Within MACE-MPA-0 (machine-learned potential), Ag4In4Se3S5 (space group P1) is found to have a bulk modulus B$_0$ of 45 GPa.